[r2SCAN] Ac3GeSe2 [Immm, No. 71], (010) facet: γ_surf = 0.59 J/m^2
[r2SCAN] HfCo2Si2 [I4/mmm], (104) surface, no spin: γ_surf = 2.26 J/m^2
[r2SCAN] Cd12Zn3InNTe15 [R3m], (32-51) surface: γ_surf = 0.43 J/m^2
[r2SCAN] ordered Sr0.5Ca0.5SO4 [P-1, No. 2], (1-10) facet: γ_surf = 0.38 J/m^2
[r2SCAN+rVV10] Zn9In14Te6Se24 [C2, No. 5], (110) facet (remark: perhaps lowered by a distortion): γ_surf = 0.56 J/m^2
[r2SCAN] beta-HfB2O5, (10-2) facet: γ_surf = 1.29 J/m^2
[r2SCAN] Ba3Ti14N21 [R3, No. 146], (3-1-27) facet: γ_surf = 0.96 J/m^2
[r2SCAN] In2HfBr6 [Fm-3m, No. 225], (210) facet (remark: perhaps lowered by a distortion): γ_surf = 0.06 J/m^2
[r2SCAN] ThCr2Si2-type BaRu2As2 [I4/mmm, No. 139], (001) facet: γ_surf = 0.68 J/m^2
[r2SCAN+U] Ac3FeAl2O9 [C2/m, No. 12], (001) facet: γ_surf = 1.57 J/m^2
[r2SCAN+rVV10] Sr4Cu3Sb4S12 [P1, No. 1], (001) facet: γ_surf = 0.62 J/m^2
[r2SCAN+rVV10] MgBeF4 [P3_121, No. 152], (0001) facet: γ_surf = 0.64 J/m^2
[r2SCAN+rVV10] PbLa2Sb2Te3 [P4/nmm, No. 129], (001) facet: γ_surf = 0.33 J/m^2
[r2SCAN] Ba2FeWO6 double perovskite [Fm-3m, No. 225], (331) facet: γ_surf = 0.98 J/m^2
[r2SCAN] HgAl16Sn7O32 [Pm], (001) surface: γ_surf = 0.91 J/m^2
[r2SCAN+rVV10] Y5Ge4Se14 [P1, No. 1], (1-10) facet (remark: may be polar): γ_surf = 0.59 J/m^2